Simulation summary

compound	symmetry	system	method	result
Sc6Al2CN	I4/mmm, #139	-	PBEsol	density of states within about 0.4 eV of the Fermi level 0.356 states/eV per atom
ScPdGa	P-6m2	neutral Sc vacancy, 36-atom cell	r2SCAN	density of states within about 0.4 eV of the Fermi level 0.583 states/eV per atom
Ca2RhAl3	P63/mmc, #194	point defect Al_Rh^{0}, 36-atom cell	r2SCAN	density of states within about 0.4 eV of the Fermi level 0.431 states/eV per atom
A15 Cr3Ir	-	-	mTASK	density of states within about 0.4 eV of the Fermi level 1.250 states/eV per atom
Pd6InSb	P4/mmm	neutral In-on-Sb antisite, 32-atom cell	PBEsol	density of states within about 0.4 eV of the Fermi level 0.585 states/eV per atom
Mg3TiNi4	P4/mmm	Ag substituting for Ni (9-fold site), 1 in 16	r2SCAN-L	density of states within about 0.4 eV of the Fermi level 0.627 states/eV per atom
MnCo4In	F-43m, #216	-	r2SCAN	density of states within about 0.4 eV of the Fermi level 0.833 states/eV per atom; spin polarisation near the Fermi level -60.16 %; largest spin moment on one atom 3.834 μB
Pd2Cu2Sn	C2/m, #12	-	r2SCAN	density of states within about 0.4 eV of the Fermi level 0.379 states/eV per atom